Calculated properties

r²SCAN+rVV10 gives WNaOF$_{2}$ [Pna2$_{1}$, orthorhombic] a magnetic moment per atom of 0.00 Bohr magnetons per atom.
PBE gives BiOBr [C2/m, monoclinic] a magnetic moment per atom of 0.00 Bohr magnetons per atom.
r²SCAN gives AlMn$_{2}$ [I4/mmm, tetragonal] a magnetic moment per atom of 0.00 Bohr magnetons per atom.
r²SCAN predicts that NiCoHf$_{2}$ [Fm-3m, cubic] has a magnetic moment per atom of 0.10 Bohr magnetons per atom.
r²SCAN0 gives YF$_{3}$ [P6$_{3}$cm, hexagonal] a magnetic moment per atom of 0.00 Bohr magnetons per atom.
r²SCAN+rVV10 predicts that GaOCl [Pmmn, orthorhombic] has a magnetic moment per atom of 0.00 Bohr magnetons per atom.
r²SCAN predicts that Ba$_{2}$H$_{5}$P$_{3}$O$_{9}$ [P1, triclinic] has a magnetic moment per atom of 0.00 Bohr magnetons per atom.
r²SCAN predicts that Be$_{6}$Li [P-6m2, hexagonal] has a magnetic moment per atom of 0.00 Bohr magnetons per atom.
r²SCAN+rVV10 predicts that FeCl$_{4}$ [Cmmm, orthorhombic] has a magnetic moment per atom of 0.00 Bohr magnetons per atom.
PBE gives Nb$_{6}$BaS$_{8}$ [R-3, rhombohedral] a magnetic moment per atom of 0.00 Bohr magnetons per atom.
PBE gives LiMn2TeO6 [Pc] a magnetic moment per atom of 0.00 Bohr magnetons per atom.
PBE gives NaLi3GeO4 [P21/m] a magnetic moment per atom of 0.00 Bohr magnetons per atom.
HSE06 predicts that V$_{3}$LiO$_{4}$ [I4/mmm, tetragonal] has a magnetic moment per atom of 0.00 Bohr magnetons per atom.
r²SCAN predicts that LiBO$_{2}$ [Cc, monoclinic] has a magnetic moment per atom of 0.00 Bohr magnetons per atom.
r²SCAN gives Nb3Si [I-4] a magnetic moment per atom of 0.00 Bohr magnetons per atom.
r²SCAN gives Fe3GeH [Pm-3m] a magnetic moment per atom of 1.58 Bohr magnetons per atom.
r²SCAN gives GaCuPdSc [F-43m, cubic] a magnetic moment per atom of 0.00 Bohr magnetons per atom.
r²SCANh gives Na2PdH3 [Pmmm] a magnetic moment per atom of 0.01 Bohr magnetons per atom.
r²SCAN+U predicts that CrBaCl$_{4}$ [I4/mcm, tetragonal] has a magnetic moment per atom of 0.00 Bohr magnetons per atom.
r²SCAN gives Ta4WC3 [P63/mmc] a magnetic moment per atom of 0.00 Bohr magnetons per atom.
r²SCAN gives HgPtRbCs [F-43m, cubic] a magnetic moment per atom of 0.00 Bohr magnetons per atom.
r²SCAN+U gives MnCsF$_{4}$ [P4/mmm, tetragonal] a magnetic moment per atom of 0.00 Bohr magnetons per atom.
r²SCAN predicts that W$_{5}$BP$_{2}$ [I4/mcm, tetragonal] has a magnetic moment per atom of 0.00 Bohr magnetons per atom.
optB86b-vdW gives SrRbBr$_{3}$ [Cmcm, orthorhombic] a magnetic moment per atom of 0.00 Bohr magnetons per atom.
PBE predicts that InAs [I-42d, tetragonal] has a magnetic moment per atom of 0.00 Bohr magnetons per atom.
r²SCAN predicts that TaPbSrTlO$_{6}$ [R3, rhombohedral] has a magnetic moment per atom of 0.00 Bohr magnetons per atom.
r²SCAN predicts that IrRh$_{2}$Ba$_{2}$B$_{2}$ [Cmcm, orthorhombic] has a magnetic moment per atom of 0.00 Bohr magnetons per atom.
r²SCAN+U predicts that FeNaF$_{4}$ [I4$_{1}$md, tetragonal] has a magnetic moment per atom of 0.00 Bohr magnetons per atom.
r²SCAN gives AlRbTe$_{2}$O$_{8}$ [P-1, triclinic] a magnetic moment per atom of 0.00 Bohr magnetons per atom.
r²SCAN gives Sn$_{3}$AgBa [I4mm, tetragonal] a magnetic moment per atom of 0.00 Bohr magnetons per atom.
r²SCAN+rVV10 gives CdMn2Cl6 [P-31m] a magnetic moment per atom of 0.00 Bohr magnetons per atom.
PBE gives ZnNiLa [Pnma, orthorhombic] a magnetic moment per atom of 0.00 Bohr magnetons per atom.